Computed values

Formula & Case & Theory & Smallest-magnitude principal value of the ¹⁷O hyperfine tensor [MHz] & ¹⁷O A-tensor eigenvalue of intermediate magnitude [MHz] & ¹⁷O A-tensor eigenvalue of largest magnitude [MHz] & Core correction A$_{1c}$ to the ¹⁷O Fermi-contact hyperfine coupling [MHz] \\
\hline
sapphire (Al$_2$O$_3$) & substitutional chromium on the aluminum site, charge -1, spin 2, about C1 symmetry, nucleus: O with 3 Al at 1.81 to 1.93 Å and 1 Cr at 2.17 Å, 2.17 Å from the atom with the most spin & hybrid DFT (HSE06) & -7.03 & -7.37 & -10.3 & 0.59 \\
baddeleyite-type HfO$_2$ & substitutional tin on the hafnium site paired with substitutional tin on the hafnium site, charge +1, spin 1/2, about C1 symmetry, nucleus: O with 1 Sn at 2.17 Å and 2 Hf at 2.18 to 2.24 Å, with the most spin & hybrid DFT (HSE06) & 70.8 & 72.9 & -286 & 102 \\